First-principles data

At the SevenNet-l3i5 (machine-learned potential) level, HfNb3Se5O3 [Pmm2] shows an atomic volume of 20.4 Å³ per atom.
At the GGA-PBEsol level, Cd6S3Se2Te [P4/mmm] shows a calculated band-gap energy of 0.00 eV.
According to LDA (VWN), BaO [P4/nmm] has a calculated band-gap energy of 3.47 eV. In experiments on BaO (phase not stated), the band gap is 3.98 eV (2 K, direct, at X).
At the GGA-PBEsol level, Hf2TiSnO8 [P2] shows an average electron effective mass of 2.07 m_e.